Simulation summary

HSE06 on r2SCAN geometries gives a Zn atom (bonded to 5 O; 3.92 Å from the defect) at an O vacancy holding two H (charge 0; as two H on metals; the missing O was bonded to 2 In, 1 Ga and 1 Zn; nearest metals In at 2.1 Å, In at 2.1 Å, Ga at 2.3 Å, Zn at 2.8 Å and Ga at 3.3 Å) in amorphous In-Ga-Zn oxide (In:Ga:Zn = 3:1:2) (remark: such values missed their lab check; a learned potential made the glass; includes a lasting rearrangement of the glass; the sign means little, as η is near 1) a ⁶⁷Zn quadrupole coupling constant (C_Q) of -26.7 MHz.

r2SCAN gives a Zn atom (bonded to 4 O; 3.17 Å from the defect) at interstitial H (charge -1; as H on metal; nearest metals Zn at 1.6 Å, In at 2.1 Å, Zn at 2.6 Å, Zn at 3.2 Å and Zn at 3.2 Å) in amorphous InZnO_x (In/Zn = 1/5) (remark: such values missed their lab check; a learned potential made the glass; usually not the lowest form at this charge) a ⁶⁷Zn quadrupole coupling constant (C_Q) of -22.9 MHz and an electric-field-gradient (EFG) asymmetry η of 0.47.

LAK on r2SCAN geometries gives a Zn atom (with a share of the trapped electrons; neighbours O at 1.97, 2.02 and 2.07 Å; nearest metal Zn at 2.38 Å; 2.65 Å from the defect) at interstitial H (charge -1; as a hydroxyl; nearest metals Zn at 2.5 Å, Ga at 2.7 Å, Zn at 2.7 Å, In at 2.8 Å and Zn at 2.8 Å) in a-InGaZnO₄ (remark: such values missed their lab check; a learned potential made the glass; metals trap two of the electrons, and in HSE06 such forms are almost never as stable as charge +1; includes a lasting rearrangement of the glass; the sign means little, as η is near 1) a ⁶⁷Zn quadrupole coupling constant (C_Q) of 16.8 MHz and an electric-field-gradient (EFG) asymmetry η of 0.98.

HSE06 on r2SCAN geometries gives a Zn atom (bonded to 4 O at 1.87 to 2.09 Å) in amorphous InZnO_x (In/Zn = 1/1) (melt-quench model no. 4, without defects) (remark: such values missed their lab check; a learned potential made the glass) a ⁶⁷Zn quadrupole coupling constant (C_Q) of 29.1 MHz.

HSE06 on r2SCAN geometries predicts that a Zn atom (bonded to 4 O; 3.12 Å from the defect) at an O vacancy (charge 0; the missing O was bonded to 1 In, 1 Ga and 1 Zn; nearest metals In at 1.1 Å, Zn at 1.8 Å, Ga at 2.9 Å, Zn at 3.1 Å and Zn at 3.3 Å) in amorphous oxide with a metal composition of In:Ga:Zn = 1:1:4 (remark: such values missed their lab check; a learned potential made the glass) has a ⁶⁷Zn quadrupole coupling constant (C_Q) of -13.3 MHz.

r2SCAN gives a Zn atom (neighbours O at 1.96, 2.00 and 2.03 Å; H at 1.66 Å; nearest metal Zn at 3.04 Å; 1.66 Å from the defect) at interstitial H (charge -1; as H on metal; nearest metals Zn at 1.7 Å, Zn at 1.7 Å, Ga at 2.8 Å, Ga at 3.0 Å and Ga at 3.4 Å) in amorphous oxide with a metal composition of In:Ga:Zn = 1:3:2 (remark: such values missed their lab check; a learned potential made the glass; usually not the lowest form at this charge) a ⁶⁷Zn quadrupole coupling constant (C_Q) of 19.6 MHz and an electric-field-gradient (EFG) asymmetry η of 0.10.

LAK on r2SCAN geometries predicts that a Zn atom (bonded to 4 O; 2.40 Å from the defect) at interstitial H (charge +1; as a hydroxyl; nearest metals Zn at 2.4 Å, Zn at 2.5 Å, Zn at 2.6 Å, Zn at 2.8 Å and Zn at 2.9 Å) in amorphous oxide with a metal composition of In:Ga:Zn = 1:3:6 (remark: such values missed their lab check; a learned potential made the glass; includes a lasting rearrangement of the glass) has a ⁶⁷Zn quadrupole coupling constant (C_Q) of 13.1 MHz.

HSE06 on r2SCAN geometries gives a Zn atom (bonded to 4 O; to 5 O without the defect; 2.49 Å from the defect) at an O vacancy (charge +2; the missing O was bonded to 1 In, 1 Ga and 2 Zn; nearest metals In at 2.3 Å, Zn at 2.4 Å, Zn at 2.5 Å, Ga at 3.1 Å and Zn at 3.2 Å) in amorphous In-Ga-Zn oxide (In:Ga:Zn = 4:1:1) (remark: such values missed their lab check; a learned potential made the glass; includes a lasting rearrangement of the glass) a ⁶⁷Zn quadrupole coupling constant (C_Q) of -19.3 MHz.

HSE06 on r2SCAN geometries predicts that a Zn atom (bonded to 4 O; 3.22 Å from the defect) at interstitial H (charge -1; as H on metal; nearest metals In at 1.8 Å, Zn at 1.8 Å, In at 3.0 Å, Zn at 3.1 Å and Zn at 3.2 Å) in amorphous In-Ga-Zn oxide (In:Ga:Zn = 2:1:2) (remark: such values missed their lab check; a learned potential made the glass; usually not the lowest form at this charge; the sign means little, as η is near 1) has a ⁶⁷Zn quadrupole coupling constant (C_Q) of 22.0 MHz.

r2SCAN predicts that a Zn atom (bonded to 4 O at 1.94 to 2.01 Å) in amorphous In-Ga-Zn oxide (In:Ga:Zn = 2:1:1) (defect-free, quenched sample 2) (remark: such values missed their lab check; a learned potential made the glass) has a ⁶⁷Zn quadrupole coupling constant (C_Q) of 20.2 MHz and an electric-field-gradient (EFG) asymmetry η of 0.54.

r2SCAN predicts that a Zn atom (bonded to 4 O; 2.58 Å from the defect) at interstitial H (charge -1; as a hydroxyl; nearest metals Zn at 2.3 Å, Zn at 2.5 Å, Zn at 2.6 Å, In at 2.9 Å and Zn at 2.9 Å) in amorphous oxide with a metal composition of In:Ga:Zn = 1:1:2 (remark: such values missed their lab check; a learned potential made the glass; it may ionize in a larger cell; metals trap two of the electrons, and in HSE06 such forms are almost never as stable as charge +1; includes a lasting rearrangement of the glass) has a ⁶⁷Zn quadrupole coupling constant (C_Q) of -30.5 MHz and an electric-field-gradient (EFG) asymmetry η of 0.56.

LAK on r2SCAN geometries gives a Zn atom (bonded to 4 O; 3.31 Å from the defect) at interstitial H (charge +1; as a hydroxyl; nearest metals Zn at 2.5 Å, Zn at 2.6 Å, In at 2.7 Å, In at 3.0 Å and Zn at 3.3 Å) in amorphous oxide with a metal composition of In:Ga:Zn = 5:1:6 (remark: such values missed their lab check; a learned potential made the glass) a ⁶⁷Zn quadrupole coupling constant (C_Q) of -20.7 MHz.

LAK on r2SCAN geometries gives a Zn atom (bonded to 5 O at 1.97 to 2.24 Å) in amorphous oxide with a metal composition of In:Ga:Zn = 2:2:1 (melt-quench model no. 5, without defects) (remark: such values missed their lab check; a learned potential made the glass) a ⁶⁷Zn quadrupole coupling constant (C_Q) of -13.0 MHz.

HSE06 on r2SCAN geometries predicts that a Zn atom (bonded to 3 O; to 4 O without the defect; 1.96 Å from the defect) at an O vacancy (charge 0; the missing O was bonded to 4 Zn; nearest metals Zn at 1.5 Å, Zn at 1.7 Å, Zn at 2.0 Å, Zn at 2.1 Å and Zn at 2.8 Å) in amorphous GaZnO_x (Ga/Zn = 1/5) (remark: such values missed their lab check; a learned potential made the glass) has a ⁶⁷Zn quadrupole coupling constant (C_Q) of 24.3 MHz.

r2SCAN gives a Zn atom (bonded to 4 O at 1.88 to 2.04 Å) in amorphous GaZnO_x (Ga/Zn = 1/2) (melt-quench model no. 2, without defects) (remark: such values missed their lab check; a learned potential made the glass) a ⁶⁷Zn quadrupole coupling constant (C_Q) of 30.5 MHz and an electric-field-gradient (EFG) asymmetry η of 0.56.

HSE06 on r2SCAN geometries gives a Zn atom (bonded to 4 O; 3.84 Å from the defect) at an O vacancy (charge 0; the missing O was bonded to 2 In and 2 Zn; nearest metals Zn at 1.7 Å, Zn at 1.8 Å, In at 2.4 Å, In at 2.7 Å and Zn at 2.7 Å) in amorphous oxide with a metal composition of In:Ga:Zn = 5:1:3 (remark: such values missed their lab check; a learned potential made the glass) a ⁶⁷Zn quadrupole coupling constant (C_Q) of -31.4 MHz.

HSE06 on r2SCAN geometries gives a Zn atom (bonded to 4 O; 2.66 Å from the defect) at interstitial H (charge -1; as a hydroxyl; nearest metals In at 2.6 Å, Zn at 2.7 Å, In at 2.7 Å, In at 2.7 Å and Zn at 2.8 Å) in amorphous InZnO_x (In/Zn = 2/1) (remark: such values missed their lab check; a learned potential made the glass; it may ionize in a larger cell; metals trap two of the electrons, and in HSE06 such forms are almost never as stable as charge +1) a ⁶⁷Zn quadrupole coupling constant (C_Q) of 32.0 MHz.

r2SCAN gives a Zn atom (neighbours O at 1.92, 1.93 and 2.02 Å; H at 1.60 Å; nearest metal Zn at 2.64 Å; 1.6 Å from the defect) at an O vacancy holding two H (charge +2; as one H on metal and a hydroxyl; the missing O was bonded to 2 In and 2 Zn; nearest metals Zn at 1.8 Å, Zn at 2.3 Å, In at 2.5 Å, In at 2.6 Å and Zn at 2.8 Å) in amorphous InZnO_x (In/Zn = 1/3) (remark: such values missed their lab check; a learned potential made the glass) a ⁶⁷Zn quadrupole coupling constant (C_Q) of 14.8 MHz and an electric-field-gradient (EFG) asymmetry η of 0.69.

LAK on r2SCAN geometries gives a Zn atom (bonded to 5 O at 1.92 to 2.33 Å) in amorphous In-Ga-Zn oxide (In:Ga:Zn = 2:3:1) (defect-free, quenched sample 2) (remark: such values missed their lab check; a learned potential made the glass) a ⁶⁷Zn quadrupole coupling constant (C_Q) of 28.1 MHz.

r2SCAN gives a Zn atom (bonded to 4 O; 2.30 Å from the defect) at interstitial H (charge +1; as a hydroxyl; nearest metals Zn at 2.3 Å, Zn at 2.4 Å, In at 2.7 Å, In at 2.8 Å and Ga at 2.9 Å) in amorphous oxide with a metal composition of In:Ga:Zn = 4:2:3 (remark: such values missed their lab check; a learned potential made the glass; the structure isn't a minimum in HSE06; includes a lasting rearrangement of the glass) a ⁶⁷Zn quadrupole coupling constant (C_Q) of 12.2 MHz and an electric-field-gradient (EFG) asymmetry η of 0.51.

r2SCAN predicts that a Zn atom (neighbours O at 1.92, 1.99 and 2.00 Å; nearest metal Zn at 2.80 Å; 3.41 Å from the defect) at an O vacancy (charge +2; the missing O was bonded to 2 In, 1 Ga and 1 Zn; nearest metals In at 2.2 Å, Ga at 2.3 Å, In at 2.3 Å, Zn at 2.9 Å and Zn at 3.4 Å) in amorphous oxide with a metal composition of In:Ga:Zn = 2:1:3 (remark: such values missed their lab check; a learned potential made the glass; includes a lasting rearrangement of the glass) has a ⁶⁷Zn quadrupole coupling constant (C_Q) of 33.5 MHz and an electric-field-gradient (EFG) asymmetry η of 0.24.

r2SCAN predicts that a Zn atom (bonded to 5 O at 1.99 to 2.17 Å) in amorphous oxide with a metal composition of In:Ga:Zn = 1:4:1 (melt-quench model no. 1, without defects) (remark: such values missed their lab check; a learned potential made the glass) has a ⁶⁷Zn quadrupole coupling constant (C_Q) of 8.8 MHz and an electric-field-gradient (EFG) asymmetry η of 0.39.

r2SCAN predicts that a Zn atom (bonded to 4 O; 2.38 Å from the defect) at an O vacancy (charge +2; the missing O was bonded to 2 Ga and 1 Zn; nearest metals Ga at 2.0 Å, Zn at 2.4 Å, Ga at 2.9 Å, Ga at 3.0 Å and Ga at 3.1 Å) in amorphous GaZnO_x (Ga/Zn = 5/1) (remark: such values missed their lab check; a learned potential made the glass; includes a lasting rearrangement of the glass) has a ⁶⁷Zn quadrupole coupling constant (C_Q) of 32.6 MHz and an electric-field-gradient (EFG) asymmetry η of 0.28.